Simulation summary

Calculations on tetragonal Mn2OSe [P-4m2] with DFT (PBEsol) (remark: without LO-TO splitting) yield an ω_max(Γ) of 510 1/cm.